First-principles data

| crystal | space group | system | functional | theoretical electronic band gap [eV] |
|---|---|---|---|---|
| monoclinic Ca2 Co1 La4 Ni3 | Cm | (001) in-plane biaxial strain of -2% | vdW-DF3-opt1 | 0.00 |
| TiSi5C6 | R3 | - | DD-r²SCANH | 2.81 |